hydroxylated hexagonal La2O3(0001) slab with a surface OH concentration of 10.0 nm⁻², reaction HfCl4 → HfCl3* + Cl* at a full inhibitor layer of butanethiol (bound by BuSH + OH* → C4H9S* + H2O; 5.8 per nm²), less one molecule per cell,, 1.20 nm² cell, gas at 10 Pa by transition-state theory on HSE06-D3(BJ)//r2SCAN+rVV10 (remark: not checked against measurements; from a constrained structure, not a true saddle; other bonds change too; the inhibitors move aside, over an unknown barrier; the product can fall back, so it assumes a further step that takes 1 s; the slab has a lower form; the surface has many forms, and lower ones may exist; the top may be a constrained point on the way into the layer; with estimated vibrations) → log10 of the net rate per site in s⁻¹, ignoring competing reactions (150 °C) 2.0, log10 of the net rate per site in s⁻¹, ignoring competing reactions (250 °C) 1.1, log10 of the net rate per site in s⁻¹, ignoring competing reactions (350 °C) -0.2
bare Ru(0001), reaction Ta(NtBu)(NMe2)3 → Ta(NtBu)(NMe2)2* + NMe2* (Ta(NtBu)(NMe2)3 = (tert-butylimido)tris(dimethylamido)tantalum) at a full inhibitor layer of butanethiol (bound by BuSH → C4H9S* + ½ H2; 5.7 per nm²), less one molecule per cell,, 1.57 nm² cell, gas at 10 Pa by transition-state theory on optB88-vdW//r2SCAN+rVV10 (remark: not checked against measurements; a structure isn't fully relaxed; from a constrained structure, not a true saddle; the final products' energy is unknown; with estimated vibrations) → log10 of the net rate per site in s⁻¹, ignoring competing reactions (150 °C) -58.3, log10 of the net rate per site in s⁻¹, ignoring competing reactions (250 °C) -48.5, log10 of the net rate per site in s⁻¹, ignoring competing reactions (350 °C) -41.8
W(110) (clean surface), reaction WOCl4 → WOCl3* + Cl* at a full inhibitor layer of butanethiol (bound by BuSH → C4H9S* + ½ H2; 6.1 per nm²), 1.48 nm² cell, gas at 10 Pa by transition-state theory on rev-vdW-DF2//r2SCAN+rVV10 (remark: not checked against measurements; from a constrained structure, not a true saddle; the adsorbed precursor is ionized, so this holds only at about one per cell; the inhibitors move aside, over an unknown barrier; the top may be a constrained point on the way into the layer; the top of the way in, as none of the reaction's own was located; with estimated vibrations) → log10 of the net rate per site in s⁻¹, ignoring competing reactions (250 °C) -28.1, log10 of the net rate per site in s⁻¹, ignoring competing reactions (400 °C) -22.0, log10 of the net rate per site in s⁻¹, ignoring competing reactions (550 °C) -18.1
Pt(111) (clean surface), reaction C6H15O3Si* + H2 → Si(nPr)(OMe)3 + H* at a full inhibitor layer of trimethoxy(propyl)silane (bound by Si(nPr)(OMe)3 → SiC6H15O3* + ½ H2; 1.8 per nm²), 1.67 nm² cell, gas at 10 Pa by transition-state theory on r2SCAN+rVV10 (remark: this method missed its lab check on layers' densities and losses; the loss may only thin the layer; the saddle may be that of another motion) → log10 of the net rate per site in s⁻¹, ignoring competing reactions (150 °C) 1.4, log10 of the net rate per site in s⁻¹, ignoring competing reactions (250 °C) 1.7, log10 of the net rate per site in s⁻¹, ignoring competing reactions (350 °C) 2.0, log10 of the net rate per site in s⁻¹, ignoring competing reactions (450 °C) 2.2
clean (100) surface of TiN, reaction MoO2Cl2 → MoO2Cl2* (between the inhibitors) at a full inhibitor layer of butanoic acid (bound by nPrCOOH → C4H7O2* + ½ H2; 5.6 per nm²), less one molecule per cell,, 1.78 nm² cell, gas at 10 Pa by transition-state theory on r2SCAN+rVV10 (remark: not checked against measurements; from a constrained structure, not a true saddle; the adsorbed precursor is ionized, so this holds only at about one per cell; the product can fall back, so it assumes a further step that takes 1 s; the top may be a constrained point on the way into the layer; with estimated vibrations) → log10 of the net rate per site in s⁻¹, ignoring competing reactions (250 °C) 4.1, log10 of the net rate per site in s⁻¹, ignoring competing reactions (400 °C) 3.0, log10 of the net rate per site in s⁻¹, ignoring competing reactions (550 °C) -0.1
amorphous Si3N4 slab terminated by F (4.3 per nm²) and NH (4.3 per nm²), reaction RuCp2 → Ru(C5H5)* + C5H5* (opening one of the surface's Si-N bonds; RuCp2 = bis(cyclopentadienyl)ruthenium), 1.16 nm² cell, gas at 10 Pa by transition-state theory on r2SCAN+rVV10 (remark: this method missed its lab check on sticking probabilities; a higher saddle may lie on the way; crowded by its periodic images; its edge-sharing tetrahedra may be unusually reactive; one patch of a glass that a learned potential made; the product can fall back, so it assumes a further step that takes 1 s; the saddle covers only part of the step; the slab has a lower form; with estimated vibrations) → log10 of the net rate per site in s⁻¹, ignoring competing reactions (150 °C) -36.8, log10 of the net rate per site in s⁻¹, ignoring competing reactions (250 °C) -32.2, log10 of the net rate per site in s⁻¹, ignoring competing reactions (350 °C) -29.0, log10 of the net rate per site in s⁻¹, ignoring competing reactions (450 °C) -26.8
amorphous MoO3 with 4.1 × 10¹⁴ OH/cm² (model of Mo native oxide), reaction [C4H9O3P]H* + Ru(EtCp)2 → [C4H9O3P]Ru(EtCp)* + EtCpH (Ru(EtCp)2 = bis(ethylcyclopentadienyl)ruthenium) at a full inhibitor layer of butylphosphonic acid (bound by BuPO3H2 + OH* → PC4H10O3* + H2O; 3.4 per nm²), 1.46 nm² cell, gas at 10 Pa by transition-state theory on HSE06-D3(BJ)//r2SCAN+rVV10 (remark: not checked against measurements; a structure isn't fully relaxed; its electronic state is in doubt; may be too low, as electrons probably enter the slab's coarsely sampled conduction band; one patch of a glass that a learned potential made; the product can fall back, so it assumes a further step that takes 1 s; with estimated vibrations) → log10 of the net rate per site in s⁻¹, ignoring competing reactions (150 °C) -25.2, log10 of the net rate per site in s⁻¹, ignoring competing reactions (250 °C) -21.1, log10 of the net rate per site in s⁻¹, ignoring competing reactions (350 °C) -17.4
Cu(111) (clean surface), reaction Ru(tmm)(CO)3 → Ru(CO)3* + tmm* (Ru(tmm)(CO)3 = tricarbonyl(trimethylenemethane)ruthenium) at a full inhibitor layer of isopropanol (bound by iPrOH → C3H7O* + ½ H2; 3.4 per nm²), less one molecule per cell,, 1.48 nm² cell, gas at 10 Pa by transition-state theory on r2SCAN+rVV10 (remark: not checked against measurements; from a constrained structure, not a true saddle; the inhibitors move aside, over an unknown barrier; the product can fall back, so it assumes a further step that takes 1 s; the top may be a constrained point on the way into the layer; with estimated vibrations) → log10 of the net rate per site in s⁻¹, ignoring competing reactions (150 °C) -2.6, log10 of the net rate per site in s⁻¹, ignoring competing reactions (250 °C) -4.7, log10 of the net rate per site in s⁻¹, ignoring competing reactions (350 °C) -6.0
bare Ir(111), reaction RuCp2 → Ru(C5H5)* + C5H5* (RuCp2 = bis(cyclopentadienyl)ruthenium), 1.02 nm² cell, gas at 10 Pa by transition-state theory on optB88-vdW//r2SCAN+rVV10 (remark: r2SCAN+rVV10 missed its lab check on sticking probabilities; crowded by its periodic images; from a constrained structure, not a true saddle; the adsorbed molecule has a nearly broken bond; with estimated vibrations) → log10 of the net rate per site in s⁻¹, ignoring competing reactions (150 °C) -3.8, log10 of the net rate per site in s⁻¹, ignoring competing reactions (250 °C) -0.6, log10 of the net rate per site in s⁻¹, ignoring competing reactions (350 °C) 1.6, log10 of the net rate per site in s⁻¹, ignoring competing reactions (450 °C) 2.7
OH-terminated amorphous HfO2 (6.7 OH nm⁻²), reaction O-H* + HfCl4 → O-HfCl3* + HCl at a full inhibitor layer of benzoic acid (bound by PhCOOH + OH* → C7H5O2* + H2O; 5.0 per nm²), less one molecule per cell,, 1.19 nm² cell, gas at 10 Pa by transition-state theory on ωB97M-V//r2SCAN+rVV10 (remark: not checked against measurements; a higher saddle may lie on the way; a surface atom is drawn up, over an unknown barrier; an unconfirmed saddle; one patch of a glass that a learned potential made; the inhibitors move aside, over an unknown barrier; with estimated vibrations) → log10 of the net rate per site in s⁻¹, ignoring competing reactions (150 °C) -0.3, log10 of the net rate per site in s⁻¹, ignoring competing reactions (250 °C) -0.3, log10 of the net rate per site in s⁻¹, ignoring competing reactions (350 °C) -0.3
OH-terminated amorphous Al2O3 (7.2 OH nm⁻²), reaction O-H* + MoO2Cl2 → O-MoO2Cl* + HCl at a full inhibitor layer of pinacolborane (bound by HBpin + H* → BC6H12O2* + H2; 2.7 per nm²), less one molecule per cell,, 1.11 nm² cell, gas at 10 Pa by transition-state theory on HSE06-D3(BJ)//r2SCAN+rVV10 (remark: not checked against measurements; one patch of a glass that a learned potential made; other bonds change too; the slab has a lower form; with estimated vibrations) → log10 of the net rate per site in s⁻¹, ignoring competing reactions (250 °C) 3.4, log10 of the net rate per site in s⁻¹, ignoring competing reactions (400 °C) 3.5, log10 of the net rate per site in s⁻¹, ignoring competing reactions (550 °C) 2.7
bare NiSi(010) slab cut from the Pnma cell with b as its shortest edge, reaction C5H14NSi* → CH2* + C4H12NSi* at a full inhibitor layer of (dimethylamino)trimethylsilane (bound by SiMe3(NMe2) → SiC5H14N* + ½ H2; 0.9 per nm²), 1.13 nm² cell by transition-state theory on optB88-vdW//r2SCAN+rVV10 (remark: r2SCAN+rVV10 missed its lab check on layers' densities and losses; faster ways of decomposing weren't searched; the product can fall back, so it assumes a further step that takes 1 s; the products may lie far above their lowest places; the slab has a lower form; with estimated vibrations) → log10 of the net rate per site in s⁻¹, ignoring competing reactions (150 °C) -10.9, log10 of the net rate per site in s⁻¹, ignoring competing reactions (250 °C) -8.9, log10 of the net rate per site in s⁻¹, ignoring competing reactions (350 °C) -7.5, log10 of the net rate per site in s⁻¹, ignoring competing reactions (450 °C) -6.5
OH-terminated amorphous SiO2 (4.1 OH nm⁻²), reaction O-[C3H9Si]* + Cu(dmap)2 → O-Cu(dmap)* + [C3H9Si]dmap (Cu(dmap)2 = bis(1-dimethylamino-2-propoxo)copper) at a full inhibitor layer of (dimethylamino)trimethylsilane (bound by SiMe3(NMe2) + H* → SiC3H9* + C2H7N; 2.8 per nm²), less one molecule per cell,, 1.45 nm² cell, gas at 10 Pa by transition-state theory on r2SCAN+rVV10 (remark: not checked against measurements; an unconfirmed saddle; one patch of a glass that a learned potential made; the slab has a lower form; with estimated vibrations) → log10 of the net rate per site in s⁻¹, ignoring competing reactions (150 °C) -16.2, log10 of the net rate per site in s⁻¹, ignoring competing reactions (250 °C) -13.7, log10 of the net rate per site in s⁻¹, ignoring competing reactions (350 °C) -12.0
wurtzite CoO(0001) with 5.7 bridging OH per nm² (a model of cobalt's native oxide), reaction Mo(NtBu)2(NMe2)2 → Mo(NtBu)2(NMe2)* + NMe2* (Mo(NtBu)2(NMe2)2 = bis(tert-butylimido)bis(dimethylamido)molybdenum), 1.40 nm² cell, gas at 10 Pa by transition-state theory on HSE06-D3(BJ)//r2SCAN+rVV10 (remark: r2SCAN+rVV10 missed its lab check on sticking probabilities; a lower path may exist; the product can fall back, so it assumes a further step that takes 1 s; with estimated vibrations) → log10 of the net rate per site in s⁻¹, ignoring competing reactions (150 °C) -3.2, log10 of the net rate per site in s⁻¹, ignoring competing reactions (250 °C) -6.3, log10 of the net rate per site in s⁻¹, ignoring competing reactions (350 °C) -8.4, log10 of the net rate per site in s⁻¹, ignoring competing reactions (450 °C) -9.9
bare Co(0001), reaction RuCpEt(CO)2 → C9H9O2Ru* + H* (by C-H scission; RuCpEt(CO)2 = dicarbonyl(cyclopentadienyl)(ethyl)ruthenium), 0.84 nm² cell, gas at 10 Pa by transition-state theory on rev-vdW-DF2//r2SCAN+rVV10 (remark: this method missed its lab check on sticking probabilities; assumes that the H is carried off; with estimated vibrations) → log10 of the net rate per site in s⁻¹, ignoring competing reactions (150 °C) 4.2, log10 of the net rate per site in s⁻¹, ignoring competing reactions (250 °C) 4.2, log10 of the net rate per site in s⁻¹, ignoring competing reactions (350 °C) 4.1, log10 of the net rate per site in s⁻¹, ignoring competing reactions (450 °C) 4.1
Rh(111) (clean surface), reaction Hf(NMe2)4 → C8H23HfN4* + H* (by C-H scission; Hf(NMe2)4 = tetrakis(dimethylamido)hafnium) at a full inhibitor layer of (dimethylamino)trimethylsilane (bound by SiMe3(NMe2) → SiC5H14N* + ½ H2; 2.0 per nm²), less one molecule per cell,, 0.99 nm² cell, gas at 10 Pa by transition-state theory on optB88-vdW//r2SCAN+rVV10 (remark: not checked against measurements; assumes that the H is carried off; its electronic state is in doubt; r2SCAN+rVV10's magnetism here may be an artefact; with estimated vibrations) → log10 of the net rate per site in s⁻¹, ignoring competing reactions (150 °C) 3.9, log10 of the net rate per site in s⁻¹, ignoring competing reactions (250 °C) 2.2, log10 of the net rate per site in s⁻¹, ignoring competing reactions (350 °C) 0.8
bare cubic-phase TaN(100) with a distortion, reaction Ru(chd)(CO)3 → RuC9H8O3* (in which its C bonds to the surface's N; Ru(chd)(CO)3 = tricarbonyl(1,3-cyclohexadiene)ruthenium), 1.54 nm² cell, gas at 10 Pa by transition-state theory on optB88-vdW//r2SCAN+rVV10 (remark: r2SCAN+rVV10 missed its lab check on sticking probabilities; a structure isn't fully relaxed; its electronic state is in doubt; the ideal slab's distortion is peculiar to this cell; the product can fall back, so it assumes a further step that takes 1 s; with estimated vibrations) → log10 of the net rate per site in s⁻¹, ignoring competing reactions (150 °C) -3.2, log10 of the net rate per site in s⁻¹, ignoring competing reactions (250 °C) -2.2, log10 of the net rate per site in s⁻¹, ignoring competing reactions (350 °C) -1.5, log10 of the net rate per site in s⁻¹, ignoring competing reactions (450 °C) -1.0
Si0.5Ge0.5(100), with OH on each dimer's Si and H on its Ge, on alternate sides of the row, reaction O-H* + MoO2Cl2 → O-MoO2Cl* + HCl, 1.22 nm² cell, gas at 10 Pa by transition-state theory on r2SCAN+rVV10 (remark: this method missed its lab check on sticking probabilities; a lower, reacted state exists; one random arrangement of the alloy) → log10 of the net rate per site in s⁻¹, ignoring competing reactions (150 °C) 2.6, log10 of the net rate per site in s⁻¹, ignoring competing reactions (250 °C) 1.9, log10 of the net rate per site in s⁻¹, ignoring competing reactions (350 °C) 1.5, log10 of the net rate per site in s⁻¹, ignoring competing reactions (450 °C) 1.2
silicon (100) surface, 2×1 dimer reconstruction, with one hydrogen atom on each dimer atom, reaction Ru(acac)2(CO)2 → Ru(acac)(CO)2* + acac* (opening one of the surface's Si-Si bonds; Ru(acac)2(CO)2 = bis(acetylacetonato)dicarbonylruthenium), 2.36 nm² cell, gas at 10 Pa by transition-state theory on rev-vdW-DF2//r2SCAN+rVV10 (remark: this method missed its lab check on sticking probabilities; a higher saddle may lie on the way; a lower path may exist; other bonds change too; the product can fall back, so it assumes a further step that takes 1 s; the saddle may be that of another motion; with estimated vibrations) → log10 of the net rate per site in s⁻¹, ignoring competing reactions (150 °C) -19.8, log10 of the net rate per site in s⁻¹, ignoring competing reactions (250 °C) -18.9, log10 of the net rate per site in s⁻¹, ignoring competing reactions (350 °C) -18.3, log10 of the net rate per site in s⁻¹, ignoring competing reactions (450 °C) -17.8
Mo(110) (clean surface), reaction [C12H28NSi]* + MoCl5 → Cl* + [C12H28NSi]MoCl4* at a full inhibitor layer of (dimethylamino)dimethyl(octyl)silane (bound by SiMe2(nOct)(NMe2) → SiC12H28N* + ½ H2; 2.6 per nm²), 1.54 nm² cell, gas at 10 Pa by transition-state theory on rev-vdW-DF2//r2SCAN+rVV10 (remark: not checked against measurements; each molecule is taken to wait as the bound ion; from a constrained structure, not a true saddle; the adsorbed precursor is ionized, so this holds only at about one per cell; the product can fall back, so it assumes a further step that takes 1 s; the top may be a constrained point on the way into the layer; with estimated vibrations) → log10 of the net rate per site in s⁻¹, ignoring competing reactions (250 °C) -8.7, log10 of the net rate per site in s⁻¹, ignoring competing reactions (400 °C) -7.0, log10 of the net rate per site in s⁻¹, ignoring competing reactions (550 °C) -7.4
clean (110) surface of NiAl, reaction Hf(OtBu)4 → Hf(OtBu)3* + OtBu* (Hf(OtBu)4 = tetrakis(tert-butoxo)hafnium), 0.92 nm² cell, gas at 10 Pa by transition-state theory on optB88-vdW//r2SCAN+rVV10 (remark: r2SCAN+rVV10 missed its lab check on sticking probabilities; crowded by its periodic images; the product can fall back, so it assumes a further step that takes 1 s; the saddle may be that of another motion; with estimated vibrations) → log10 of the net rate per site in s⁻¹, ignoring competing reactions (150 °C) -13.9, log10 of the net rate per site in s⁻¹, ignoring competing reactions (250 °C) -12.4, log10 of the net rate per site in s⁻¹, ignoring competing reactions (350 °C) -13.7, log10 of the net rate per site in s⁻¹, ignoring competing reactions (450 °C) -14.7
native oxide of tungsten, modeled as amorphous WO3 with 4.1 OH per nm², reaction O-H* + MoO2Cl2 → O-MoO2Cl* + HCl at a full inhibitor layer of 3-hexyne (bound by hexyne + H* → C6H11*; 2.7 per nm²), 1.46 nm² cell, gas at 10 Pa by transition-state theory on optB88-vdW//r2SCAN+rVV10 (remark: not checked against measurements; from a constrained structure, not a true saddle; one patch of a glass that a learned potential made; with estimated vibrations) → log10 of the net rate per site in s⁻¹, ignoring competing reactions (250 °C) -10.9, log10 of the net rate per site in s⁻¹, ignoring competing reactions (400 °C) -8.6, log10 of the net rate per site in s⁻¹, ignoring competing reactions (550 °C) -7.2